{"compound": "HfZrO4", "space_group": "Pc", "system": "Mg on Hf's site next to N on O's site, polar orthorhombic phase, Hf and Zr in alternate (001) planes, charge +2, spin 1/2, on the O site with 2 Hf and 1 Zr at a mean 2.11 Å, about C1 symmetry, nucleus: Hf with 6 O at 2.06 to 2.24 Å and 1 N at 2.31 Å, 2.31 Å from the atom with the most spin", "method": "DFT-HSE06", "remark": "the isotropic part lacks core polarization", "¹⁷⁷Hf principal hyperfine coupling constant (smallest in magnitude) [MHz]": -6.47, "intermediate-magnitude principal value of the ¹⁷⁷Hf hyperfine tensor [MHz]": -8.63, "largest-magnitude principal value of the ¹⁷⁷Hf hyperfine tensor [MHz]": -9.88}
{"compound": "HfSiO4", "space_group": "I41/amd", "system": "Si on Hf's site next to Ti on Hf's site, charge +1, spin 1/2, about C1 symmetry, nucleus: Hf with 8 O at 2.07 to 2.48 Å, 2.16 Å from the atom with the most spin", "method": "DFT-HSE06", "remark": "the isotropic part lacks core polarization", "¹⁷⁷Hf principal hyperfine coupling constant (smallest in magnitude) [MHz]": -15.1, "intermediate-magnitude principal value of the ¹⁷⁷Hf hyperfine tensor [MHz]": -16.2, "largest-magnitude principal value of the ¹⁷⁷Hf hyperfine tensor [MHz]": -17.4}
{"compound": "monoclinic HfO2", "system": "Al_Hf-La_Hf associate, charge -1, spin 1/2, about C1 symmetry, nucleus: Hf with 7 O at 2.02 to 2.30 Å, 3.59 Å from the atom with the most spin", "method": "DFT-HSE06", "remark": "this charge is never the stable one; the isotropic part lacks core polarization", "¹⁷⁷Hf principal hyperfine coupling constant (smallest in magnitude) [MHz]": -6.61, "intermediate-magnitude principal value of the ¹⁷⁷Hf hyperfine tensor [MHz]": -8.44, "largest-magnitude principal value of the ¹⁷⁷Hf hyperfine tensor [MHz]": -8.97}
{"compound": "wurtzite AlN", "system": "Be_Al-Hf_Al associate, charge -1, spin 1/2, about C1 symmetry, nucleus: Hf with 5 N at 2.00 to 2.74 Å, part of the defect and with the most spin", "method": "DFT-HSE06", "remark": "hardly checked against measurements for such a metal; the orbital term is left out, and may be large; the isotropic part lacks core polarization", "¹⁷⁷Hf principal hyperfine coupling constant (smallest in magnitude) [MHz]": 65.0, "intermediate-magnitude principal value of the ¹⁷⁷Hf hyperfine tensor [MHz]": 77.2, "largest-magnitude principal value of the ¹⁷⁷Hf hyperfine tensor [MHz]": 129}